Calculated properties

According to rVV10, As2SnSe5 [P1] (on the lattice of Sb2SnSe5) has a mean NN distance of 2.501 Å and a mean bond length between the As site and its 3 nearest neighbours of 2.490 Å. According to DFT (r2SCAN), MgCdSSe [P3m1] (-1.5% biaxial strain in the (0001) plane, other dimensions held) has a mean NN distance of 2.504 Å, a shortest center-to-vertex distance in the Se coordination polyhedron of 2.555 Å and a maximum first-shell Se–neighbour separation r_max of 2.599 Å. At the DFT (r2SCAN) level, LuScAu2O6 [P2/m] (on the lattice of ScGaAu2O6) shows a mean NN distance of 1.980 Å and a mean bond length between the Lu site and its 4 nearest neighbours of 2.072 Å. At the DFT (r2SCAN) level, InGa2N2As [P3m1] (+3.6% biaxial strain in the (10-10) plane, other dimensions held) shows a mean NN distance of 2.078 Å, a shortest center-to-vertex distance in the N coordination polyhedron of 1.965 Å and a maximum first-shell N–neighbour separation r_max of 2.232 Å. At the DFT (r2SCAN) level, Nb3Mo2Ru [P4/mmm] (on the lattice of V3Mo2Ru) shows a mean NN distance of 2.620 Å and a mean bond length between the Nb site and its 8 nearest neighbours of 2.629 Å. At the DFT (r2SCAN) level, delafossite CuAlO2 [R-3m] (+3% biaxial strain in the (10-10) plane, other dimensions held) shows a mean NN distance of 1.916 Å, a shortest center-to-vertex distance in the O coordination polyhedron of 1.914 Å and a maximum first-shell O–neighbour separation r_max of 1.949 Å. According to DFT (r2SCAN), Mn2OSe [I-42d] (on the lattice of Cd2OSe) has a mean NN distance of 2.309 Å and a mean bond length between the Mn site and its 2 nearest neighbours of 2.180 Å. According to DFT (PBEsol), Ca3SiO [Imma] (on the lattice of Sr3SiO) has a mean NN distance of 2.652 Å and a mean bond length between the Ca site and its 2 nearest neighbours of 2.522 Å. According to hybrid DFT (HSE06), K2InCl5 [C2] (on the lattice of K2InBr5) has a mean NN distance of 2.659 Å and a mean distance between the Cl site and its first-shell neighbors of 2.480 Å. According to r2SCAN+D3(BJ), TiMoS3Se [P3m1] (+2.25% uniaxial strain along [11-20], other dimensions held) has a mean NN distance of 2.437 Å, a shortest center-to-vertex distance in the Ti coordination polyhedron of 2.421 Å and a maximum first-shell Ti–neighbour separation r_max of 2.438 Å. At the DFT (r2SCAN) level, YNaOS [R-3m] (on the lattice of YAgOS) shows a mean NN distance of 2.386 Å and a mean bond length between the Na site and its 7 nearest neighbours of 2.744 Å. At the DFT (r2SCAN) level, ordered MoSn1.5Ge0.5 [Fmm2] (on the lattice of Mo2Sn3Pb) shows a mean NN distance of 2.859 Å and a mean bond length between the Ge site and its 15 nearest neighbours of 3.313 Å. At the DFT (PBEsol) level, TaAu4 [C2/m] (on the lattice of VAu4) shows a mean NN distance of 2.791 Å and a mean bond length between the Ta site and its 12 nearest neighbours of 2.837 Å. According to DFT (PBEsol), MnFeCoSn [Pmmm] (on the lattice of MnCoRuSn) has a mean NN distance of 2.612 Å and a mean bond length between the Fe site and its 14 nearest neighbours of 2.798 Å. At the DFT (r2SCAN) level, Ba3CaSe4 [P4/mmm] (-4.5% uniaxial strain along [110], other dimensions held) shows a mean NN distance of 3.093 Å, a shortest center-to-vertex distance in the Ba coordination polyhedron of 3.114 Å and a maximum first-shell Ba–neighbour separation r_max of 3.416 Å. At the DFT (r2SCAN) level, TaFe2Al [Fm-3m] (on the lattice of VFe2Al) shows a mean NN distance of 2.450 Å and a mean bond length between the Ta site and its 8 nearest neighbours of 2.450 Å. At the DFT (r2SCAN) level, weberite-type La3TaO7 [Cmcm] (-3% uniaxial strain along [010], other dimensions held) shows a mean NN distance of 2.144 Å, a shortest center-to-vertex distance in the Ta coordination polyhedron of 1.981 Å and a maximum first-shell Ta–neighbour separation r_max of 2.006 Å. At the DFT (r2SCAN) level, Rb2AuAs [Cmcm] (on the lattice of Cs2AuAs) shows a mean NN distance of 3.071 Å and a mean bond length between the Rb site and its 15 nearest neighbours of 4.026 Å. According to DFT (r2SCAN), PbCd3S2Te2 [P3m1] (on the lattice of HgCd3S2Te2) has a mean NN distance of 2.651 Å and a mean bond length between the Pb site and its 4 nearest neighbours of 2.983 Å. According to DFT (PBEsol), Pt3Ge2 [P-3m1] (on the lattice of Rh3Ge2) has a mean NN distance of 2.455 Å and a mean distance between the Pt site and its first-shell neighbors of 2.729 Å. At the r2SCAN+D3(BJ) level, VMoNbS6 [Cm] (+2% biaxial strain in the (001) plane, other dimensions held) shows a mean NN distance of 2.388 Å, a shortest center-to-vertex distance in the Nb coordination polyhedron of 2.451 Å and a maximum first-shell Nb–neighbour separation r_max of 2.479 Å. According to DFT (r2SCAN), Sn7S5Se2 [R-3m] (on the lattice of Pb7S5Se2) has a mean NN distance of 3.005 Å and a mean bond length between the Sn site and its 6 nearest neighbours of 3.016 Å. According to hybrid DFT (HSE06), ordered In0.4Al0.6N [I-4m2] (on the lattice of In2Ga3N5) has a mean NN distance of 2.012 Å and a mean bond length between the Al site and its 4 nearest neighbours of 1.953 Å. According to DFT (r2SCAN), CoPdNi4 [Cmmm] (+2.25% biaxial strain in the (001) plane, other dimensions held) has a mean NN distance of 2.506 Å, a shortest center-to-vertex distance in the Co coordination polyhedron of 2.564 Å and a maximum first-shell Co–neighbour separation r_max of 2.616 Å.